Simulation summary

Within HSE06 on r2SCAN+rVV10 geometries, a free-standing (112) film of 8 cation layers cut from tetragonal (P42/nmc) ZrO2 (indexed on a 3.6 × 3.6 × 5.2 Å cell, bare) (remark: not checked against measurements; it may have no barrier to the lower form; only metastable; the k-mesh can miss a band edge) is found to have a mean IE of the two faces of 6.25 eV, an E_ea averaged over the two sides of 1.29 eV and a calculated bandgap energy (counting any surface states) of 4.95 eV.
a freestanding (010)-oriented Hf0.5Zr0.5O2 thin film 6 cation layers thick, cut from the ferroelectric orthorhombic Pca2_1 phase (unpassivated surfaces, -3% equibiaxial strain, polar direction c, Hf and Zr ordered in alternate layers) was studied in one-shot HSE06 on r2SCAN+rVV10 orbitals and geometries (remark: this method missed its lab check; the k-mesh can miss a band edge), where its ionization energy from the bulk VBM averaged over both surfaces equals 8.71 eV.
a freestanding (001)-oriented HfO2 thin film 8 cation layers thick, cut from the ferroelectric orthorhombic Pca2_1 phase (P ∥ c, 1×2 cell, 1 O²⁻ moved (P− face → P+ face) per 52 Å²) was studied in r2SCAN+rVV10 (remark: not checked against measurements; the k-mesh can miss a band edge), where its ionization energy I at the face with positive polarization charge equals 7.35 eV, its ionisation energy at the polarisation's negative face equals 7.36 eV, its EA (positive polar face) equals 3.38 eV, its E_vac − E_CBM at the negative polar face equals 3.38 eV and its calculated bandgap energy (counting any surface states) equals 3.98 eV.